Within PBEsol, diffusion of the O interstitial or interstitialcy along the (10-13) twin boundary in WC-type TaN (remark: not checked against measurements) is found to have a segregation energy of the defect from the TaN lattice interior (negative = trapped at the boundary) of -3.26 eV.